PBE run on FeAg (space group P4/mmm, #123), at the lattice parameters of FePt finished: average DOS within approximately ±0.2 eV of the Fermi level = 0.887 states/eV per atom, average band velocity magnitude at EF = 3.698 10⁵ m/s, spin polarization near the Fermi level = -69.84 %, polycrystalline shear modulus in the Voigt-Reuss-Hill approximation = 60.65 GPa, Young's modulus E in the Hill approximation = 162.7 GPa, C11 = 253.8 GPa
GFN1-xTB (tight binding) run on NbMo2S3Se3 (space group P3m1), +1.5% biaxial strain in the (0001) plane (remark: doubtful: it relaxed to a cell whose proportions differ from the given one's by over 8%) finished: average DOS within approximately ±0.2 eV of the Fermi level = 0.578 states/eV per atom, E_strained − E_unstrained = 4.044 meV per atom, average in-plane stress (tensile positive) = 2.255 GPa
PBEsol run on NbW (space group Pm-3m, #221) finished: average DOS within approximately ±0.2 eV of the Fermi level = 0.609 states/eV per atom, average band velocity magnitude at EF = 7.919 10⁵ m/s
WC run on Fe2CoNi (space group P4/mmm) finished: average DOS within approximately ±0.2 eV of the Fermi level = 1.144 states/eV per atom, average band velocity magnitude at EF = 2.857 10⁵ m/s, spin polarization near the Fermi level = -14.59 %, largest local magnetic moment (spin contribution) = 2.399 μB
PBEsol run on MnPdTe2 (space group P-3m1, #164), -1.5% [0001] uniaxial strain finished: average DOS within approximately ±0.2 eV of the Fermi level = 0.542 states/eV per atom, spin polarization near the Fermi level = 8.83 %, largest local magnetic moment (spin contribution) = 3.498 μB, E_strained − E_unstrained = 0.959 meV per atom, uniaxial stress (tension positive) = -0.988 GPa
PBEsol+D3(BJ) run on ZnGeN2 (space group P-6m2) finished: average DOS within approximately ±0.2 eV of the Fermi level = 0.372 states/eV per atom
optB88-vdW run on AlAg (space group C2/m), -0.5% biaxial strain in the (100) plane finished: average DOS within approximately ±0.2 eV of the Fermi level = 0.366 states/eV per atom, average band velocity magnitude at EF = 9.560 10⁵ m/s
r2SCAN run on Ag2Bi (space group R-3m, #166) finished: average DOS within approximately ±0.2 eV of the Fermi level = 0.278 states/eV per atom, average band velocity magnitude at EF = 11.59 10⁵ m/s
PBE run on MgCu2-type ScNi2 finished: average DOS within approximately ±0.2 eV of the Fermi level = 0.765 states/eV per atom
PBEsol run on Ga2Hf3C4P (space group R3m, #160) finished: average DOS within approximately ±0.2 eV of the Fermi level = 0.234 states/eV per atom
LDA run on europium digermanide (EuGe2) (space group P6/mmm, #191), +3% biaxial strain in (0001), no Poisson relaxation (remark: doubtful) finished: average DOS within approximately ±0.2 eV of the Fermi level = 0.880 states/eV per atom, spin polarization near the Fermi level = 54.85 %
r2SCAN run on ordered Ta0.4Nb0.6N (space group C2/m, #12), at 12 gigapascals finished: average DOS within approximately ±0.2 eV of the Fermi level = 0.331 states/eV per atom
MS2 run on CdSiAsF (space group P3m1) finished: average DOS within approximately ±0.2 eV of the Fermi level = 0.323 states/eV per atom
PBE run on WC-type molybdenum monophosphide finished: average DOS within approximately ±0.2 eV of the Fermi level = 0.405 states/eV per atom, average band velocity magnitude at EF = 6.040 10⁵ m/s
PBE run on Nb5VN3 (space group Cm, #8) finished: average DOS within approximately ±0.2 eV of the Fermi level = 0.455 states/eV per atom
LDA run on ReMoSe4 (space group P-6m2, #187) finished: average DOS within approximately ±0.2 eV of the Fermi level = 0.634 states/eV per atom, largest local magnetic moment (spin contribution) = 0.030 μB
r2SCAN run on NbMo3C2N2 (space group P3m1, #156), (0001) plane strained biaxially by +1.2% finished: average DOS within approximately ±0.2 eV of the Fermi level = 0.281 states/eV per atom, E_strained − E_unstrained = 7.039 meV per atom, average in-plane stress (tensile positive) = 8.359 GPa
AM05 run on CoNi2Pd2 (space group R3m, #160) finished: average DOS within approximately ±0.2 eV of the Fermi level = 1.361 states/eV per atom, spin polarization near the Fermi level = -72.12 %, largest local magnetic moment (spin contribution) = 1.823 μB
PBE run on ZrTa3Si4 (space group Pmm2, #25) finished: average DOS within approximately ±0.2 eV of the Fermi level = 0.466 states/eV per atom
PBE run on IrRuNiAl3 (space group P3m1, #156) finished: average DOS within approximately ±0.2 eV of the Fermi level = 0.402 states/eV per atom
PBE run on CuZnO2 (space group P-4m2), +1% biaxial strain in the (001) plane finished: average DOS within approximately ±0.2 eV of the Fermi level = 0.661 states/eV per atom
PBEsol run on BaSrTa2O6 (space group P4/mmm, #123) (remark: doubtful) finished: average DOS within approximately ±0.2 eV of the Fermi level = 0.234 states/eV per atom
PBEsol run on Cu3In (space group Pm-3m) finished: average DOS within approximately ±0.2 eV of the Fermi level = 0.292 states/eV per atom, average band velocity magnitude at EF = 11.27 10⁵ m/s
PBE run on Zn5Ga (space group R32) finished: average DOS within approximately ±0.2 eV of the Fermi level = 0.218 states/eV per atom
r2SCAN run on CsCl-type LiAg (space group Pm-3m) finished: average DOS within approximately ±0.2 eV of the Fermi level = 0.275 states/eV per atom
PBE run on CGeSi4 (space group Imm2, #44) finished: average DOS within approximately ±0.2 eV of the Fermi level = 0.068 states/eV per atom
PBE run on ordered Ba0.5Sr0.5Ga4 (space group C2/m, #12), +1% [100] uniaxial strain finished: average DOS within approximately ±0.2 eV of the Fermi level = 0.251 states/eV per atom, E_strained − E_unstrained = 0.391 meV per atom, uniaxial stress (tension positive) = 0.542 GPa
PBE run on Ir6Pt (space group R-3m), +1% uniaxial strain along [0001], other dimensions held finished: average DOS within approximately ±0.2 eV of the Fermi level = 1.113 states/eV per atom, E_strained − E_unstrained = 2.663 meV per atom, uniaxial stress (tension positive) = 5.715 GPa
SCAN run on InVP2Br2 (space group P-6m2, #187), (0001) plane strained biaxially by +1% finished: average DOS within approximately ±0.2 eV of the Fermi level = 0.545 states/eV per atom
LDA run on Nb2CS2, ultrathin sheet finished: average DOS within approximately ±0.2 eV of the Fermi level = 0.268 states/eV per atom
PBEsol run on TaNbS5 (space group Amm2, #38) finished: average DOS within approximately ±0.2 eV of the Fermi level = 0.558 states/eV per atom
PBE run on IrNi2Au (space group Pmmm, #47) finished: average DOS within approximately ±0.2 eV of the Fermi level = 1.478 states/eV per atom, average band velocity magnitude at EF = 2.057 10⁵ m/s, spin polarization near the Fermi level = -1.43 %, largest local magnetic moment (spin contribution) = 0.321 μB